crystal; symmetry; system; method; theoretical band gap [eV]
Cd2SeTe; P3m1; -3% uniaxial strain along [1-100], other dimensions held; AM05; 0.17
Al2PAs; P-4m2; -; PBEsol; 1.12
ordered In0.5Ga0.5S; P-6m2; +2.25% biaxial strain in the (0001) plane, other dimensions held; HSE06@PBE; 1.42
GaB2N3; Cmcm; -; r2SCAN; 2.94
ordered BaZr0.5Ti0.5Se3; Pmm2; at 6 GPa; PBE; 0.00
FeNi; R-3m; -0.5% uniaxial strain along [0001]; PBEsol; 0.00
Ba2HfO6Pb; P4/mmm; -; HSE06@PBE; 1.99
MgO6PbTi2; I4mm; -; PBE0; 4.35